According to DFT (r2SCAN), a 2D form of P has a lowest optical phonon at the zone centre (negative if imaginary) of 441.7 cm⁻¹.

At the PET-OMat-S (machine-learned potential) level, Hg2TeS [P-4m2] (on the lattice of Cd2TeS) shows a lowest optical phonon at the zone centre (negative if imaginary) of 14.34 cm⁻¹.

According to PBEsol+D3(BJ), SnGeO4 [Cmmm] (+1% biaxial strain in the (001) plane) has a lowest optical phonon at the zone centre (negative if imaginary) of 49.91 cm⁻¹.

At the PET-OMat-S (machine-learned potential) level, TiNbMoN3 [Imm2] shows a lowest optical phonon at the zone centre (negative if imaginary) of -149.5 cm⁻¹.

At the DFT (PBE) level, Zn₃HgS₃Se [P3m1] shows a lowest optical phonon at the zone centre (negative if imaginary) of 30.22 cm⁻¹.

According to rigid-ion Morse (force field), Ti₂SnBa₃O₉ [Amm2] (remark: doubtful) has a lowest optical phonon at the zone centre (negative if imaginary) of 95.90 cm⁻¹.

According to AM05, Be [P63/mmc] (+1.6% biaxial strain in the (0001) plane) (remark: doubtful) has a lowest optical phonon at the zone centre (negative if imaginary) of 492.0 cm⁻¹.

At the DFT (PBE) level, Zr3GeO8 [C2/m] shows a lowest optical phonon at the zone centre (negative if imaginary) of 61.10 cm⁻¹, a mean electronic relative permittivity of 5.073 and a long-wavelength refractive index (mean over directions) of 2.252.

According to DFT (PBEsol), GaIn₅As₆ [P31m] has a lowest optical phonon at the zone centre (negative if imaginary) of 40.07 cm⁻¹.

According to PET-MAD-S 1.6 (machine-learned potential), PbSnPt₅ [P4/mmm] has a lowest optical phonon at the zone centre (negative if imaginary) of 58.65 cm⁻¹.

According to PET-MAD-S 1.6 (machine-learned potential), SnSi9 [I-4m2] (-1% uniaxial strain along [001]) has a lowest optical phonon at the zone centre (negative if imaginary) of 77.64 cm⁻¹.

At the DFT (PBEsol) level, 4H-Ge (-4.5% biaxial (0001) strain at constant perpendicular cell length) shows a lowest optical phonon at the zone centre (negative if imaginary) of 43.46 cm⁻¹.

At the PET-OMat-S (machine-learned potential) level, 2H-SiGe (biaxially strained by +2.4% in the (101̄0) plane) shows a lowest optical phonon at the zone centre (negative if imaginary) of 76.51 cm⁻¹.

According to rigid-ion Morse (force field), TiZrBa₂O₆ [P4mm] (biaxially strained by -3% in the (110) plane) (remark: doubtful) has a lowest optical phonon at the zone centre (negative if imaginary) of 102.7 cm⁻¹.

At the PET-OMat-S (machine-learned potential) level, GaAlAsSb [R3m] shows a lowest optical phonon at the zone centre (negative if imaginary) of 56.42 cm⁻¹.

At the DFT (PBEsol) level, YAl2N3 [Immm] shows a lowest optical phonon at the zone centre (negative if imaginary) of -210.1 cm⁻¹, a mean electronic relative permittivity of 7.269 and a long-wavelength refractive index (mean over directions) of 2.696.

At the MACE-MPA-0 (machine-learned potential) level, ZrHfO4 [C2/m] shows a lowest optical phonon at the zone centre (negative if imaginary) of 67.40 cm⁻¹.

According to DFT (PBEsol), RuSi2 [Fm-3m] has a lowest optical phonon at the zone centre (negative if imaginary) of 263.4 cm⁻¹.

At the SevenNet-0 (machine-learned potential) level, ZB InP (biaxially strained by -4.5% in the (001) plane) shows a lowest optical phonon at the zone centre (negative if imaginary) of 274.2 cm⁻¹.

At the DFT (PBEsol) level, PdO [P42/mmc] (on the lattice of NiO) shows a lowest optical phonon at the zone centre (negative if imaginary) of 164.6 cm⁻¹.

At the PET-OMAD-S (machine-learned potential) level, GeSc₂Se₂Te₂ [Imm2] shows a lowest optical phonon at the zone centre (negative if imaginary) of -69.76 cm⁻¹.

At the DFT (PBEsol) level, Zn₃SnO₄ [P4/mmm] shows a lowest optical phonon at the zone centre (negative if imaginary) of -284.4 cm⁻¹.

According to DFT (PBE), vacancy-ordered double perovskite Cs2SnBr6 [Fm-3m] (on the lattice of Cs2SnCl6) has a lowest optical phonon at the zone centre (negative if imaginary) of 35.89 cm⁻¹.

According to DFT (r2SCAN), a sheet of PbO (+1% biaxial strain in its plane) has a lowest optical phonon at the zone centre (negative if imaginary) of 84.56 cm⁻¹.

According to MACE-MPA-0 (machine-learned potential), CoMnLi₂P₂ [P4̄m2] (biaxially strained by -0.5% in the (001) plane) has a lowest optical phonon at the zone centre (negative if imaginary) of 177.3 cm⁻¹.

At the PET-MAD-S 1.6 (machine-learned potential) level, ZnPbSe₂ [P3m1] shows a lowest optical phonon at the zone centre (negative if imaginary) of 21.12 cm⁻¹.

According to PET-OMat-S (machine-learned potential), RhAl3 [Pm-3m] (-2% uniaxial strain along [111]) has a lowest optical phonon at the zone centre (negative if imaginary) of 116.9 cm⁻¹.

According to SevenNet-l3i5 (machine-learned potential), Co₂MoVSi₂ [P4̄m2] has a lowest optical phonon at the zone centre (negative if imaginary) of 136.3 cm⁻¹.

According to SevenNet-l3i5 (machine-learned potential), Hf₂Pb₃O₇ [I4/mmm] has a lowest optical phonon at the zone centre (negative if imaginary) of -97.45 cm⁻¹.

At the DFT (PBEsol) level, Pb₂KPCl₂ [P6̄m2] shows a lowest optical phonon at the zone centre (negative if imaginary) of 42.39 cm⁻¹.

According to PET-OMat-S (machine-learned potential), Zn₅S₄Se [R3m] has a lowest optical phonon at the zone centre (negative if imaginary) of 42.83 cm⁻¹.

At the DFT (PBEsol) level, cubic LaAlO3 [Pm-3m] (+2% biaxial strain in the (111) plane, other dimensions held) shows a lowest optical phonon at the zone centre (negative if imaginary) of 109.0 cm⁻¹.